When the (001) TaRhO4 surface (P2/c, monoclinic) (5.1 Å film) is calculated with GGA-PBEsol, the surface energy γ is 1.6 J/m².
When a (001) film of Mg6Pt5Ag (about 14 Å thick ({101} on the underlying tetragonal axes), with In for the outermost Mg) is calculated with MS0, the E_vac − E_F is 4.5 eV.
We ran r²SCAN on the (001) Al2CoHf surface (Cmcm, orthorhombic) (13.2 Å film) and found that its electronic DOS in a window of about ±0.2 eV centered on the Fermi energy is 0.365 states/eV per atom.
When the (010) surface of BaPdO3 (C2/m) (11.3 Å film) is calculated with HISS, the E_vac − E_VBM is 6.8 eV.
We ran HSE on a neutral Sn vacancy (site 4 of 5) in Au4AgCu2Sn5 (P3m1) (36-atom cell) (remark: doubtful) and found that its electronic DOS in a window of about ±0.4 eV centered on the Fermi energy is 0.312 states/eV per atom.
When AlY3 (Pm-3m, cubic) is calculated with LDA (VWN), the electronic DOS in a window of about ±0.2 eV centered on the Fermi energy is 1.243 states/eV per atom and the average Fermi velocity is 2.909 10⁵ m/s.
When neutral V(H) (1-fold site) in MnK3H5 (I4/mcm, tetragonal) (36-atom cell, from the pure elements) is calculated with GGA-PBEsol (remark: not the ground state), the ΔE_f is 1.1 eV.
We ran HSE on neutral V(Mg) in Ni3Sc3Mg2 (P6_3/mcm, hexagonal) (32-atom cell, from the pure elements) (remark: doubtful: it includes the strain energy of another functional's geometry) and found that its ΔE_f is 1.4 eV.
When Sb substituting for Ge in YMnGeO5 (P-1) (1 in 4) is calculated with PBEsol+DMFT, the long-time d-shell moment in the paramagnet (maximum over sites) is 4.829 Bohr magnetons and the highest instantaneous on-site magnetic moment of the d electrons is 4.847 Bohr magnetons.
We ran SevenNet-l3i5 (machine-learned potential) on D019 SnTi3 and found that its cell volume per atom is 18 Å3/atom.
When CuIrBa2 (R3m, rhombohedral) is calculated with rev-vdW-DF2, the electronic DOS in a window of about ±0.4 eV centered on the Fermi energy is 0.701 states/eV per atom.
When neutral V(K) in potassium tantalate (R-3, rhombohedral) (40-atom cell, from the pure elements) is calculated with DFT-LDA (remark: doubtful: it includes the strain energy of another functional's geometry), the ΔE_f is 5.1 eV.
We ran rev-vdW-DF2 on Br(S) (site 1 of 5) in 15R-zinc sulfide (1 in 15) (remark: doubtful: it includes the strain energy of another functional's geometry) and found that its substitutional energy is 1.9 eV.
We ran GGA-PBEsol on a (100) film of RhPdAs (about 8 Å thick (on the ordered crystal's own axes), with Cu for the outermost Rh) and found that its E_vac − E_F is 4.9 eV.
When neutral V(Pt) (next to 2 Au and 10 Pt) in AuPt8 (I4/mmm, tetragonal) (27-atom cell, Pt-rich) is calculated with GGA-PBEsol, the ΔE_f is 0.9 eV.
We ran GGA-PBEsol on Zn(Al) in Al2Au5 (P-1, triclinic) (1 in 8) and found that its a-axis lattice constant is 5.833 angstrom, its cell length b is 6.614 angstrom, its unit cell dimension c is 7.347 angstrom, its mean dopant–neighbour distance over the 9 closest atoms is 2.713 angstrom and its atomic volume change ΔΩ/Ω_0 is -0.483 %.
We ran r²SCAN on Pb substituting for In (next to 12 Cu, 3 In and 1 Mg) in MgCu8In3 (P3m1) (1 in 9) and found that its substitutional energy is 0.8 eV.
When the (10-10) Al3PdRh2Zr3 surface (P-62m, hexagonal) (6.2 Å film) is calculated with HSE, the calculated E_g is 0.0 eV.
When CaHgO2 (P63/mmc) is calculated with r²SCAN, the formation enthalpy is -1.9 eV atom⁻¹.
We ran MS1 on Ir3Ta (R-3m, rhombohedral) and found that its electronic DOS in a window of about ±0.4 eV centered on the Fermi energy is 0.382 states/eV per atom.
We ran HSE on the (100) VNb2ZrN4 surface (Imm2, orthorhombic) (4.5 Å film) (remark: doubtful: it includes the strain energy of another functional's geometry) and found that its surface energy γ is 2.6 J/m².
We ran GGA-PBEsol on Al2Cu2PtPd3 (Fmm2, orthorhombic) and found that its formation enthalpy is -0.6 eV atom⁻¹.
We ran PET-MAD-S 1.6 (machine-learned potential) on Ru4Ba4AsP3F4 (I4mm, tetragonal) and found that its formation enthalpy is -2.2 eV atom⁻¹.
When the (10-10) W6Ta surface (R-3, rhombohedral) (6.8 Å film) is calculated with r²SCAN, the nearest-neighbor distance averaged over all atoms is 2.647 angstrom, the extent of the slab's atomic coordinates along the surface normal is 5.882 angstrom and the shortest interatomic distance is 2.541 angstrom.